DFT results

CaFCl (space group F-43m, #216)
functional: DFT (LDA)
remark: without LO-TO splitting
highest-frequency Γ mode without LO–TO splitting: 280 cm^-1

FeSe, sheet, +0.8% biaxial strain in its plane
functional: DFT-PBEsol
remark: doubtful; without LO-TO splitting
highest-frequency Γ mode without LO–TO splitting: 342 cm^-1

ordered MgHf0.5Zr0.5O3 (space group P4/mmm, #123)
functional: HSE06@PBE
calculated bandgap energy: 2.2 eV

Zr3Mn8Si (space group P3m1), -2.4% uniaxial strain along [0001]
functional: DFT-PBEsol
density of states within about 0.4 eV of the Fermi energy: 1.230 states/eV per atom
spin polarisation of the electronic states near the Fermi level: 0.71 %
largest local magnetic moment (spin contribution): 0.254 Bohr magnetons
energy relative to the unstrained structure: 5.223 meV/atom
uniaxial tensile stress (negative in compression): -5.020 GPa